Simulation summary

When the Y-Sc-Cd-In compound Y$_2$Sc$_2$CdIn$_{11}$ [Cm, No. 8] (close pair) is calculated with MACE-MPA-0 (machine-learned potential), the E(pair) − E(isolated defects) is -0.024 eV.

When Ag2BC11F10 [Cm] (far pair) is calculated with MACE-MPA-0+D3(BJ) (machine-learned potential), the E(pair) − E(isolated defects) is 0.060 eV.

When ZnAg$_5$Nb$_2$S$_8$ (zinc silver niobium sulfide) [C222, No. 21] (far pair) is calculated with PET-OMat-S+D3(BJ) (machine-learned potential), the E(pair) − E(isolated defects) is 0.442 eV.

We ran r2SCAN+SOC on La4Pt2Pd6Al7Ni [P-42m] (far pair) (remark: doubtful: it includes the strain energy of another functional's geometry) and found that its E(pair) − E(isolated defects) is -0.107 eV.

When Ir2W2PO9 [P1] (close pair) is calculated with r2SCAN meta-GGA (remark: doubtful: the cells may differ in a second way, such as a distortion that only some of them made, so their differences needn't come from the stated change), the E(pair) − E(isolated defects) is -1.036 eV.

We ran DFT-LDA on SnBGe$_{10}$ [P1, No. 1] (middle pair) (remark: doubtful: it includes the strain energy of another functional's geometry) and found that its E(pair) − E(isolated defects) is 0.105 eV.

When Cu4Hg2Sn2Te7I [P1] (close pair) is calculated with SevenNet-0 (machine-learned potential), the E(pair) − E(isolated defects) is -0.007 eV.

When SnGaIn6P6 [P1, No. 1] (near pair) is calculated with DFT (PBEsol), the E(pair) − E(isolated defects) is -0.928 eV.

When In$_2$Ta$_2$CO$_7$ [P1, No. 1] (far pair) is calculated with CHGNet 0.3.0+D3(BJ) (machine-learned potential), the E(pair) − E(isolated defects) is -1.027 eV.

We ran DFT (PBEsol) on W$_8$Ge$_2$GaSi$_{13}$ [Imm2, No. 44] (far pair) (remark: doubtful: the reference from which the result counts may be unsound) and found that its E(pair) − E(isolated defects) is 0.282 eV.

We ran HSE06 hybrid DFT on the Co-Ir-Pd compound Co$_5$IrPd$_6$ [Cm, No. 8] (far pair) (remark: doubtful: it includes the strain energy of another functional's geometry) and found that its E(pair) − E(isolated defects) is 0.371 eV.

We ran HSE06 hybrid DFT on the Ta-Mo-W compound Ta$_{12}$MoW$_5$ [P$\bar{1}$, No. 2] (far pair) (remark: doubtful: it includes the strain energy of another functional's geometry) and found that its E(pair) − E(isolated defects) is -0.009 eV.

We ran r2SCAN+D3(BJ) on Ca7Mg2SN5 [P1] (close pair) (remark: doubtful: the reference from which the result counts may be unsound) and found that its E(pair) − E(isolated defects) is 0.841 eV.

When Ba4CuPt7 [Cmm2] (close pair) is calculated with r2SCAN+SOC (remark: doubtful: it includes the strain energy of another functional's geometry), the E(pair) − E(isolated defects) is 0.107 eV.

When PbY7N8 [Fmmm, No. 69] (near pair) is calculated with DFT-LDA (remark: doubtful: it includes the strain energy of another functional's geometry), the E(pair) − E(isolated defects) is -0.094 eV.

When Au6Ag15Zn10Ni2 [P1] (far pair) is calculated with DFT (PBEsol) (remark: doubtful), the E(pair) − E(isolated defects) is 0.059 eV.

We ran HSE06 hybrid DFT on Sr$_2$TaNb$_4$CO$_8$ [Imma, No. 74] (close pair) (remark: doubtful: it includes the strain energy of another functional's geometry) and found that its E(pair) − E(isolated defects) is 1.823 eV.

When YCd7Se8 [P4/mmm] (far pair) is calculated with PET-OMat-S (machine-learned potential), the E(pair) − E(isolated defects) is 0.443 eV.

When the La-Zn-Ga-In compound La$_3$Zn$_8$GaIn$_3$ [P1, No. 1] (far pair) is calculated with r2SCAN+SOC (remark: doubtful: it includes the strain energy of another functional's geometry), the E(pair) − E(isolated defects) is -0.007 eV.

When Sr4Sn2PO7 [Cmm2] (far pair) is calculated with DFT (PBEsol) (remark: doubtful), the E(pair) − E(isolated defects) is -0.876 eV.

We ran DFT (PBEsol) on Ga$_2$Al$_5$SiP$_2$Sb$_6$ [Cm, No. 8] (middle pair) (remark: doubtful: the reference from which the result counts may be unsound) and found that its E(pair) − E(isolated defects) is -0.046 eV.

We ran PET-OMat-S (machine-learned potential) on Ti9MnGe7 [P3] (close pair) and found that its E(pair) − E(isolated defects) is 0.096 eV.

We ran DFT (PBEsol) on Ge$_7$SbSi$_{16}$ [P$\bar{3}$m1, No. 164] (far pair) and found that its E(pair) − E(isolated defects) is 0.131 eV.

We ran r2SCAN meta-GGA on ZnTa$_2$SO$_5$ [Pm, No. 6] (far pair) and found that its E(pair) − E(isolated defects) is -0.311 eV.

When Hf8Zr2C7N [Cc] (far pair) is calculated with DFT (PBEsol) (remark: doubtful), the E(pair) − E(isolated defects) is -0.003 eV.

We ran MACE-MPA-0 (machine-learned potential) on Mg$_3$Al$_2$Cd$_{16}$Te$_{21}$ (magnesium aluminum cadmium telluride) [Cm, No. 8] (far pair) (remark: doubtful: the cell, or its vacuum, may be too small for this result) and found that its E(pair) − E(isolated defects) is 0.093 eV.

We ran r2SCAN meta-GGA on Ag2In9Pb [C2/m] (far pair) (remark: doubtful: the k-mesh, or the interpolation on it, may be too coarse) and found that its E(pair) − E(isolated defects) is -0.123 eV.

We ran HSE12s on Co$_6$Al$_5$CdSi$_3$ (cobalt aluminum cadmium silicide) [C2/m, No. 12] (close pair) (remark: doubtful: it includes the strain energy of another functional's geometry) and found that its E(pair) − E(isolated defects) is -0.287 eV.

We ran vdW-DF3-opt1 on Ca2Au4SO7 [P1] (middle pair) (remark: doubtful: it includes the strain energy of another functional's geometry) and found that its E(pair) − E(isolated defects) is -0.042 eV.

We ran mBEEF on In$_8$P$_2$SnAs$_5$ [P2, No. 3] (far pair) (remark: doubtful: it includes the strain energy of another functional's geometry) and found that its E(pair) − E(isolated defects) is 0.039 eV.

When Y$_7$LuAsP$_3$Te$_4$ [C2, No. 5] (middle pair) is calculated with r2SCAN+SOC (remark: doubtful: it includes the strain energy of another functional's geometry), the E(pair) − E(isolated defects) is -0.010 eV.

We ran PET-MAD-S 1.6 (machine-learned potential) on AlGe9Si2 [P1] (close pair) and found that its E(pair) − E(isolated defects) is 0.737 eV.